vacancy of Sn beside an adatom of H in free-standing monolayer 1T-SnS2 by rev-vdW-DF2 (remark: a lower bound, as the guest's own compounds aren't counted; not checked against measurements) → E^f(q = 0) at the Sn-rich limit, H chemical potential set by gaseous H2 3.19 eV, E^f(q = 0) at the S-rich limit, H chemical potential set by gaseous H2 2.08 eV
Te on Se's site beside a vacancy of Se in the same plane in free-standing monolayer 2H-WSe2 by rev-vdW-DF2 (remark: not checked against measurements) → E_f (q = 0) vs. solid Te and solid Se 3.47 eV
F on S's site in free-standing monolayer GeS (puckered) by HSE06 (remark: a lower bound, as the guest's own compounds aren't counted; not checked against measurements) → E^f(q = 0) at the Ge-rich limit, F chemical potential set by gaseous F2 -1.58 eV, E^f(q = 0) at the S-rich limit, F chemical potential set by gaseous F2 -1.14 eV
Se site substituted by CH in free-standing 2D 1T-SnSe2 by r2SCAN+rVV10 (remark: not checked against measurements) → formation energy when neutral (from graphite, H2 gas and solid Se) 3.21 eV
OH on S's site in free-standing monolayer SnS (puckered) by r2SCAN+rVV10 (remark: a lower bound, as the guest's own compounds aren't counted; not checked against measurements) → formation energy for q = 0, Sn-rich, with μ_O set by O2 gas and μ_H by H2 gas -1.51 eV, formation energy for q = 0, S-rich, with μ_O set by O2 gas and μ_H by H2 gas -0.74 eV
Sb_S point defect in suspended monolayer 1T-ZrS2 by r2SCAN+rVV10 (remark: a lower bound, as the guest's own compounds aren't counted; not checked against measurements) → E_f(q = 0), Zr-rich, μ_Sb = μ(solid Sb) 0.78 eV, E_f(q = 0), S-rich, μ_Sb = μ(solid Sb) 3.38 eV
CF on S's site in free-standing monolayer 2H-WS2 by r2SCAN+rVV10 (remark: a lower bound, as the guest's own compounds aren't counted; not checked against measurements) → E_f (q = 0), W-rich, μ_C from graphite and μ_F from F2 gas -0.65 eV, E_f (q = 0), S-rich, μ_C from graphite and μ_F from F2 gas 0.62 eV
Fe_B in free-standing monolayer h-BN by rev-vdW-DF2 (remark: depends on the cell's size; not checked against measurements) → defect formation energy (DFE) at q = 0 vs. Fe(bcc) and B(α) 6.39 eV